First-principles data

[PBEsol] nickel at the (10-13)[1-210] symmetric tilt grain boundary in hcp ruthenium, one solute atom per 0.67 nm² (remark: the same calculation in r2SCAN missed its lab check): segregation energy from a substitutional site in bulk Ru (negative if bound) (most stable site) = -0.45 eV